ωB97M-V//ωB97X-D3(BJ) predicts that gas-phase elimination of an atomic hydrogen anion from AsH(NH2)⁻ to leave As(NH2) (remark: not checked against measurements; a ground state's spin is unsure) has a 0 K dissociation energy of 2.90 eV.

ωB97M-V//ωB97X-D3(BJ) predicts that gas-phase elimination of an atomic hydrogen anion from CHF2CF2⁻ to leave C2F4 (parent molecule: 1,1,2,2-tetrafluoroethyl radical) (remark: not checked against measurements) has a 0 K dissociation energy of 2.98 eV.

ωB97M-V//ωB97X-D3(BJ) gives the gas-phase dissociation W(OMe)3⁻ → W(OMe)2⁻ + OCH3 (remark: not checked against measurements) a 0 K dissociation energy of 3.72 eV.

ωB97M-V//ωB97X-D3(BJ) gives the gas-phase dissociation SiH3CH2SiH2Me⁺ → SiH3CHSiH2CH3 + H⁺ (parent molecule: 1,3-disilabutane) (remark: not checked against measurements) a 0 K dissociation energy of 8.03 eV.

ωB97M-V//ωB97X-D3(BJ) predicts that the gas-phase dissociation SiCl(OMe)3⁻ → Si(OMe)3 + Cl⁻ (remark: not checked against measurements; the ion is at best metastable) has a 0 K dissociation energy of 0.89 eV.

ωB97M-V//ωB97X-D3(BJ) gives the gas-phase dissociation InCl2(dmae)⁻ → InCl(dmae)⁻ + Cl (dmae: 2-dimethylaminoethoxo) (remark: not checked against measurements) a 0 K dissociation energy of 2.90 eV.

ωB97M-V//ωB97X-D3(BJ) gives the gas-phase dissociation As(NH2)⁺ → As⁺ + NH2 (remark: not checked against measurements; an atom's spin-orbit lowering may be too small) a 0 K dissociation energy of 4.82 eV.

ωB97M-V//ωB97X-D3(BJ) gives the unimolecular decomposition FeI(CO)3⁻ → CO + FeI(CO)2⁻ in vacuum (remark: not checked against measurements; the double hybrid and the other functionals disagree; a ground state's spin is unsure; spin-contaminated) a 0 K dissociation energy of 1.25 eV.